First-principles data

formula	space group	theory	theoretical smallest direct band-gap energy E$_{g}$,dir [eV]
Ce2Th3O9	I-4m2	HSE	1.95